Computed values

triclinic La3MnW5ReO24 (No. 1) was studied in HSEsol, where its calculated direct band gap equals 3.58 eV, its mass density equals 6.65 g/cc and its decomposition energy (negative if stable) equals 44 meV atom⁻¹.